First-principles data

Calculations on MgMo5Se8 (F-43m, cubic) with PET-OMat-S (machine-learned potential) yield a longitudinal speed of sound in a polycrystal of 4.727 km/s, a transverse speed of sound in a polycrystal of 2.132 km/s and an elastic Debye temperature of 256.4 K.